## Hg2CdSTe2 (11-20) surface (P3m1), 9.1 Å thick
PBE results
valence band maximum below the vacuum level: 5.3 eV

## antifluorite Li2Se (111) surface, 10.3 Å thick
PBE+D3 results
valence band maximum below the vacuum level: 4.5 eV